Cd2 Ga1 Li1 Te4 (I-42m, no. 121) / HSE06 / enthalpy of formation -0.67 eV/atom
Ag1 Al2 Cr1 (P4mm, no. 99) / r²SCAN / density ρ 5.74 g/cm^3 / E_hull (compound itself excluded from the hull) 53 meV per atom / crystal binding energy relative to isolated atoms 3.50 eV/atom / electronic density of states at the Fermi level N(EF) 0.32 per eV per atom